Relaxed structures from a DFT study of Nb on Pd's site at the 1/2⟨110⟩ edge dislocation in Pd (Fm-3m)

They can include metastable forms and reference structures, such as a clean host or a free molecule. Learned potentials proposed many of the starting structures, and made any amorphous part.

The defect in the perfect supercell (NbPd287), relaxed in PBEsol with the first 48 atoms held:
288
Lattice="21.9351 0 0 10.9675 20.1486 0 0 0 9.4982" pbc="T T T"
Pd 5.484 6.716 0
Pd 8.226 6.716 0
Pd 10.968 6.716 0
Pd 13.709 6.716 0
Pd 9.597 2.239 0.792
Pd 17.822 8.955 0.792
Pd 20.564 8.955 0.792
Pd 23.306 8.955 0.792
Pd 20.564 15.671 0.792
Pd 8.226 4.478 1.583
Pd 10.968 4.478 1.583
Pd 19.193 11.194 1.583
Pd 21.935 11.194 1.583
Pd 9.597 0 2.375
Pd 6.855 6.716 2.375
Pd 9.597 6.716 2.375
Pd 12.339 6.716 2.375
Pd 20.564 13.432 2.375
Pd 16.451 8.955 3.166
Pd 19.193 8.955 3.166
Pd 21.935 8.955 3.166
Pd 24.677 8.955 3.166
Pd 9.597 4.478 3.958
Pd 20.564 11.194 3.958
Pd 5.484 6.716 4.749
Pd 8.226 6.716 4.749
Pd 10.968 6.716 4.749
Pd 13.709 6.716 4.749
Pd 9.597 2.239 5.541
Pd 17.822 8.955 5.541
Pd 20.564 8.955 5.541
Pd 23.306 8.955 5.541
Pd 20.564 15.671 5.541
Pd 8.226 4.478 6.332
Pd 10.968 4.478 6.332
Pd 19.193 11.194 6.332
Pd 21.935 11.194 6.332
Pd 9.597 0 7.124
Pd 6.855 6.716 7.124
Pd 9.597 6.716 7.124
Pd 12.339 6.716 7.124
Pd 20.564 13.432 7.124
Pd 16.451 8.955 7.915
Pd 19.193 8.955 7.915
Pd 21.935 8.955 7.915
Pd 24.677 8.955 7.915
Pd 9.597 4.478 8.707
Pd 20.564 11.194 8.707
Pd 8.228 0.002 0.001
Pd 10.967 0.002 0.001
Pd 16.451 6.718 -0.001
Pd 24.677 6.718 -0.001
Pd 8.226 13.437 0.001
Pd 10.968 13.437 0
Pd 13.71 13.431 0
Pd 16.452 13.432 0
Pd 19.193 13.432 0
Pd 21.935 13.432 0
Pd 24.676 13.432 0
Pd 27.419 13.431 0
Pd 1.374 2.244 0.792
Pd 4.113 2.24 0.791
Pd 6.855 2.239 0.792
Pd 12.34 2.239 0.792
Pd 15.081 2.24 0.791
Pd 17.82 2.244 0.792
Pd 20.565 2.234 0.79
Pd 6.855 8.955 0.792
Pd 9.597 8.956 0.793
Pd 12.338 8.955 0.792
Pd 15.08 8.956 0.792
Pd 26.048 8.956 0.791
Pd 9.596 15.693 0.776
Pd 12.344 15.668 0.792
Pd 15.084 15.67 0.791
Pd 17.824 15.671 0.792
Pd 23.304 15.671 0.792
Pd 26.045 15.671 0.791
Pd 28.785 15.668 0.794
Pd 2.746 4.484 1.584
Pd 5.485 4.478 1.584
Pd 13.709 4.478 1.584
Pd 16.448 4.484 1.584
Pd 19.192 4.479 1.58
Pd 21.936 4.479 1.58
Pd 8.226 11.194 1.585
Pd 10.967 11.194 1.585
Pd 13.709 11.193 1.584
Pd 16.451 11.194 1.583
Pd 24.677 11.194 1.583
Pd 27.419 11.193 1.584
Pd 10.957 17.91 1.559
Pd 13.712 17.908 1.574
Pd 16.455 17.909 1.581
Pd 19.195 17.91 1.585
Pd 21.934 17.91 1.585
Pd 24.674 17.91 1.581
Pd 27.418 17.909 1.575
Pd 30.174 17.911 1.56
Pd 1.37 -0.001 2.371
Pd 4.111 -0.002 2.371
Pd 6.854 0 2.374
Pd 12.341 0 2.375
Pd 15.084 -0.001 2.371
Pd 17.826 -0.001 2.371
Pd 20.566 0.002 2.381
Pd 4.114 6.718 2.375
Pd 15.08 6.718 2.375
Pd 17.822 6.719 2.374
Pd 20.564 6.717 2.372
Pd 23.306 6.719 2.374
Pd 9.597 13.428 2.379
Pd 12.338 13.431 2.376
Pd 15.079 13.433 2.375
Pd 17.821 13.433 2.375
Pd 23.306 13.433 2.375
Pd 26.049 13.433 2.375
Pd 28.79 13.431 2.376
Pd 2.742 2.24 3.164
Pd 5.483 2.238 3.166
Pd 8.226 2.239 3.166
Pd 10.968 2.239 3.166
Pd 13.712 2.238 3.166
Pd 16.453 2.24 3.164
Pd 19.194 2.241 3.164
Pd 21.937 2.241 3.164
Pd 5.484 8.954 3.166
Pd 8.225 8.953 3.167
Pd 10.968 8.953 3.167
Pd 13.709 8.954 3.166
Pd 10.969 15.673 3.161
Pd 13.71 15.671 3.167
Pd 16.451 15.672 3.167
Pd 19.193 15.671 3.167
Pd 21.935 15.672 3.167
Pd 24.677 15.672 3.167
Pd 27.418 15.671 3.167
Pd 30.159 15.673 3.161
Pd 4.114 4.478 3.958
Pd 6.855 4.477 3.958
Pd 12.339 4.476 3.958
Pd 15.08 4.478 3.958
Pd 17.823 4.48 3.956
Pd 20.564 4.485 3.951
Pd 23.307 4.48 3.956
Pd 6.855 11.191 3.959
Pd 9.597 11.187 3.963
Pd 12.338 11.191 3.959
Pd 15.081 11.193 3.957
Pd 17.822 11.194 3.957
Pd 23.306 11.194 3.957
Pd 26.047 11.193 3.957
Pd 12.347 17.91 3.956
Pd 15.081 17.91 3.958
Pd 17.822 17.91 3.958
Pd 20.564 17.91 3.958
Pd 23.307 17.91 3.958
Pd 26.048 17.91 3.957
Pd 28.782 17.91 3.958
Pd 31.532 17.91 3.957
Pd 2.744 0 4.747
Pd 5.484 -0.001 4.748
Pd 8.226 0 4.749
Pd 10.968 0 4.749
Pd 13.711 0 4.748
Pd 16.451 0 4.747
Pd 16.451 6.717 4.749
Pd 19.193 6.718 4.748
Pd 21.936 6.718 4.748
Pd 24.677 6.717 4.749
Pd 8.225 13.43 4.75
Pd 10.968 13.431 4.75
Pd 16.45 13.433 4.749
Pd 19.193 13.433 4.749
Pd 21.935 13.433 4.75
Pd 24.678 13.433 4.749
Pd 0.003 -0.002 4.752
Pd 13.709 13.431 4.75
Pd 27.419 13.431 4.75
Pd 30.161 20.147 4.752
Pd 1.371 2.24 5.538
Pd 4.113 2.238 5.54
Pd 6.855 2.238 5.54
Pd 12.34 2.238 5.54
Pd 15.082 2.238 5.539
Pd 17.824 2.24 5.538
Pd 20.565 2.243 5.535
Pd 6.855 8.952 5.542
Pd 9.597 8.954 5.543
Pd 12.339 8.953 5.541
Pd 15.081 8.954 5.54
Pd 26.047 8.954 5.54
Pd 9.596 15.669 5.532
Pd 12.336 15.673 5.543
Pd 15.078 15.673 5.544
Pd 17.821 15.671 5.541
Pd 23.307 15.671 5.541
Pd 26.05 15.673 5.544
Pd 28.791 15.672 5.543
Pd 2.742 4.478 6.331
Pd 5.484 4.477 6.332
Pd 13.71 4.477 6.332
Pd 16.452 4.478 6.331
Pd 19.194 4.478 6.329
Pd 21.935 4.478 6.329
Pd 8.225 11.192 6.334
Pd 10.969 11.193 6.334
Pd 13.713 11.187 6.33
Pd 16.452 11.193 6.331
Pd 24.676 11.193 6.331
Pd 27.415 11.187 6.331
Pd 13.711 17.912 6.339
Pd 16.455 17.91 6.334
Pd 19.195 17.909 6.331
Pd 21.934 17.909 6.331
Pd 24.674 17.91 6.334
Pd 27.418 17.911 6.34
Pd 10.956 17.91 6.353
Pd 30.172 17.91 6.354
Pd 1.377 0.003 7.12
Pd 4.117 0.001 7.124
Pd 6.858 0 7.124
Pd 12.337 0 7.123
Pd 15.078 0.001 7.124
Pd 17.818 0.004 7.121
Pd 4.113 6.716 7.123
Pd 15.081 6.715 7.123
Pd 17.823 6.716 7.123
Pd 20.564 6.715 7.122
Pd 23.306 6.716 7.123
Pd 9.597 13.437 7.124
Pd 12.341 13.428 7.122
Pd 15.08 13.431 7.124
Pd 17.822 13.432 7.123
Pd 23.307 13.432 7.123
Pd 26.048 13.431 7.124
Pd 28.787 13.428 7.122
Pd 31.533 20.127 7.137
Pd 2.743 2.24 7.915
Pd 5.485 2.239 7.915
Pd 8.226 2.239 7.915
Pd 10.968 2.239 7.915
Pd 13.71 2.239 7.915
Pd 16.451 2.241 7.914
Pd 19.194 2.235 7.913
Pd 21.935 2.235 7.913
Pd 5.484 8.953 7.916
Pd 8.226 8.956 7.917
Pd 10.967 8.956 7.917
Pd 13.71 8.953 7.916
Pd 10.955 15.693 7.921
Pd 13.707 15.671 7.918
Pd 16.454 15.671 7.916
Pd 19.195 15.67 7.914
Pd 21.934 15.67 7.914
Pd 24.674 15.671 7.916
Pd 27.421 15.672 7.918
Pd 30.173 15.692 7.921
Pd 4.113 4.478 8.707
Pd 6.855 4.478 8.707
Pd 12.339 4.477 8.707
Pd 15.08 4.478 8.707
Pd 17.822 4.478 8.706
Pd 20.564 4.473 8.704
Pd 23.307 4.478 8.706
Pd 6.854 11.194 8.707
Pd 9.597 11.198 8.709
Pd 12.34 11.193 8.707
Pd 15.081 11.193 8.706
Pd 17.822 11.193 8.707
Pd 23.306 11.193 8.707
Pd 26.048 11.193 8.706
Pd 12.314 17.91 8.705
Pd 15.09 17.91 8.706
Pd 17.833 17.91 8.707
Pd 20.564 17.91 8.707
Pd 23.296 17.91 8.707
Pd 26.04 17.91 8.707
Pd 28.815 17.91 8.706
Nb 31.532 17.91 8.706
Pd 2.741 0 9.494
Pd 5.487 0 9.497
Pd 13.708 0 9.497
Pd 16.454 0 9.494
Pd 19.193 6.716 9.496
Pd 21.935 6.716 9.496
Pd 10.956 20.128 9.491
Pd 30.174 20.128 9.49
